Crystal & Symmetry & Case & Functional & Remark & Result \\
\hline
Cd4Zn3S5Te2 & R3m & +1% biaxial strain in the (0001) plane & DFT (PBEsol) & - & strain energy 1.415 meV per atom; average in-plane normal stress (+ tensile, − compressive) 0.907 GPa \\
Y2CN2O2 & P-3m1 & +2.25% shear strain between [11-20] and [1-100] & SevenNet-l3i5 (machine-learned potential) & - & strain energy 1.015 meV per atom; τ 1.012 GPa \\
BeS2Zn & P-4m2, No. 115 & (001) biaxial strain, ε_∥ = +3%, ε_⊥ = 0 & DFT (PBEsol) & - & strain energy 15.63 meV per atom; average in-plane normal stress (+ tensile, − compressive) 5.129 GPa \\
1T-S2Sn & - & shear strain of +0.75% between the [0001] and [11-20] directions & rVV10 & - & strain energy 0.042 meV per atom; τ 0.076 GPa \\
KLaS2 & R-3m, No. 166 & +3% axial strain along [1-100] at fixed cross-section & DFT (r2SCAN) & - & strain energy 6.701 meV per atom; uniaxial stress (+ tensile, − compressive) 2.411 GPa \\
InAlTe3 & P21/m & +3.6% shear strain between [010] and [001] & r2SCAN+D3(BJ) & - & strain energy 0.870 meV per atom; τ 0.221 GPa \\
AsB2N & P-4m2, No. 115 & +1.6% [001] uniaxial strain & r2SCAN+rVV10 & - & strain energy 3.106 meV per atom; uniaxial stress (+ tensile, − compressive) 6.749 GPa \\
Ba3Nb2O9Sr & P-3m1, No. 164 & (10-10) biaxial strain, ε_∥ = -4.5%, ε_⊥ = 0 & DFT (r2SCAN) & - & strain energy 54.04 meV per atom; average in-plane normal stress (+ tensile, − compressive) -14.29 GPa \\
Ge & P4_32_12, No. 96 & (001) biaxial strain, ε = +3% & Tersoff (force field) & - & strain energy 12.73 meV per atom; average in-plane normal stress (+ tensile, − compressive) 3.069 GPa \\
tetragonal rutile O2Sn & - & (100) biaxial strain, ε = -1% & optB88-vdW & - & strain energy 1.982 meV per atom; average in-plane normal stress (+ tensile, − compressive) -2.424 GPa \\
InN2Sc & R3m, No. 160 & (0001) biaxial strain, ε = -1% & DFT (LDA) & - & strain energy 2.581 meV per atom; average in-plane normal stress (+ tensile, − compressive) -2.860 GPa \\
rhombohedral As2Te3 & - & (0001) biaxial strain, ε = -0.8% & rVV10 & - & strain energy 0.887 meV per atom; average in-plane normal stress (+ tensile, − compressive) -0.622 GPa \\
vacancy-ordered double perovskite Cl6Rb2Sn & Fm-3m, No. 225 & +1% [001] uniaxial strain & MACE-MPA-0 (machine-learned potential) & - & strain energy 0.092 meV per atom; uniaxial stress (+ tensile, − compressive) 0.096 GPa \\
Ge2O6Zr & P-31m, No. 162 & shear strain of +6.75% between the [11-20] and [0001] directions & MACE-MPA-0 (machine-learned potential) & - & strain energy 19.61 meV per atom; τ 8.614 GPa \\
chalcopyrite MgSiAs2 & I-42d & -3% biaxial strain in the (110) plane & DFT (r2SCAN) & - & strain energy 14.36 meV per atom; average in-plane normal stress (+ tensile, − compressive) -3.201 GPa \\
Al2GaInN4 & R3m, No. 160 & (0001) biaxial strain, ε = -2.4% & DFT (LDA) & - & strain energy 18.38 meV per atom; average in-plane normal stress (+ tensile, − compressive) -10.65 GPa \\
GeO4Zr & Cmmm, No. 65 & (001) biaxial strain, ε_∥ = +3%, ε_⊥ = 0 & WC & - & strain energy 26.15 meV per atom; average in-plane normal stress (+ tensile, − compressive) 11.84 GPa \\
CoHfNiSi3 & R3m, No. 160 & (0001) biaxial strain, ε = -0.5% & PET-OMAD-S (machine-learned potential) & - & strain energy 0.444 meV per atom; average in-plane normal stress (+ tensile, − compressive) -1.041 GPa \\
RbKBr2F2 & Cmcm & +1.5% biaxial strain in the (100) plane & PET-MAD-S 1.6+D3(BJ) (machine-learned potential) & - & strain energy 2.162 meV per atom; average in-plane normal stress (+ tensile, − compressive) 0.875 GPa \\
post-perovskite GeMgO3 & Cmcm, No. 63 & +2.25% [010] uniaxial strain & DFT (PBEsol) & - & strain energy 4.345 meV per atom; uniaxial stress (+ tensile, − compressive) 6.738 GPa \\
rock-salt MgSe & - & -2.25% axial strain along [111] at fixed cross-section & PET-MAD-S 1.6 (machine-learned potential) & - & strain energy 4.425 meV per atom; uniaxial stress (+ tensile, − compressive) -3.083 GPa \\
Al4NAs3 & Amm2 & +0.5% biaxial strain in the (001) plane & mBEEF & - & strain energy 0.342 meV per atom; average in-plane normal stress (+ tensile, − compressive) 0.644 GPa \\
F4Pb & I4/mmm, No. 139 & (001) biaxial strain, ε_∥ = +1.5%, ε_⊥ = 0 & DFT (LDA) & - & strain energy 4.735 meV per atom; average in-plane normal stress (+ tensile, − compressive) 3.679 GPa \\
O2Sr & Cmcm, No. 63 & +2.25% axial strain along [001] at fixed cross-section & TM & doubtful: it relaxed to a cell whose proportions differ from the given one's by over 8% & strain energy 4.052 meV per atom; uniaxial stress (+ tensile, − compressive) 3.643 GPa \\
rhombohedral perovskite AlBiO3 & - & (11-20) biaxial strain, ε = +2.4% & DFT (PBEsol) & - & strain energy 10.03 meV per atom; average in-plane normal stress (+ tensile, − compressive) 5.808 GPa \\
AlBeGaSe4 & I-4, No. 82 & (001) biaxial strain, ε_∥ = +1.6%, ε_⊥ = 0 & PET-OMAD-S (machine-learned potential) & - & strain energy 3.562 meV per atom; average in-plane normal stress (+ tensile, − compressive) 1.572 GPa \\
BeCdSeTe & Pmm2 & +1.5% biaxial strain in the (100) plane & r2SCAN+D3(BJ) & - & strain energy 4.030 meV per atom; average in-plane normal stress (+ tensile, − compressive) 1.696 GPa \\
MgHgS2 & R-3m & +1% biaxial strain in the (0001) plane, other dimensions held & SCAN+rVV10 & - & strain energy 1.048 meV per atom; average in-plane normal stress (+ tensile, − compressive) 0.859 GPa \\
In4GaP2Sb3 & R3m & -1% biaxial strain in the (0001) plane & DFT (r2SCAN) & - & strain energy 2.082 meV per atom; average in-plane normal stress (+ tensile, − compressive) -1.139 GPa \\
CaGeO3 perovskite & Pnma, No. 62 & +0.5% [001] uniaxial strain & rigid-ion Morse (force field) & - & strain energy 0.255 meV per atom; uniaxial stress (+ tensile, − compressive) 1.556 GPa \\
full-Heusler Fe2MnSi & - & (110) biaxial strain, ε_∥ = +1.6%, ε_⊥ = 0 & hybrid DFT (HSE06) & doubtful & strain energy -83.91 meV per atom; average in-plane normal stress (+ tensile, − compressive) -4.436 GPa \\
Na2O4Pd3 & Immm, No. 71 & +2% axial strain along [001] at fixed cross-section & BLYP & - & strain energy 1.432 meV per atom; uniaxial stress (+ tensile, − compressive) 1.933 GPa \\